| compound | symmetry | system | functional | result |
|---|---|---|---|---|
| HgIr2Se4 (mercury iridium selenide) | P21/m | - | DFT (r2SCAN) | volume 25 A^3/atom |
| intermetallic MnCo5Pt4 | C2 | (201) face | DFT (r2SCAN) | surface energy σ 1.9 J/m² |